Calculated properties

Ti2Cr2C3N (R-3m) by r2SCAN => average DOS within approximately ±0.2 eV of the Fermi level 0.441 states/eV per atom
Mg$_{2}$Zn$_{2}$S$_{3}$Te (R3m) by PBEsol (remark: without LO-TO splitting) => highest Γ-point phonon frequency 391 cm^-1
Sc$_{5}$SbBi$_{4}$ (I4/m) by PBEsol => formation energy from the elements -0.78 eV per atom
MnFeSn (Pnma) by PBEsol => cell volume per atom 14.5 A^3/atom